Computed values

aluminum solute at the Σ9 (221)[1-10] coincidence-site-lattice symmetric tilt boundary in bcc molybdenum, solute swapped for a Mo atom 0.8 Å from the plane of the boundary, one per 0.89 nm² of boundary area / DFT-r2SCAN (remark: this method missed its lab check) / solute segregation energy, referenced to a substitutional site in bulk Mo (negative values favour segregation): -0.23 eV
Ni segregant at the Ti-terminated Mo(110)/TiN(111) coincidence interface, 1 solute per 0.98 nm², 14:13 surface unit cell match, twist angle 0.8°, TiN strain 0.2% and -2.7% / DFT-r2SCAN (remark: not checked against measurements; an idealized interface, with no sites tried inside the TiN) / solute binding energy at the most stable site relative to a substitutional site in bulk Mo, negative if bound: -0.44 eV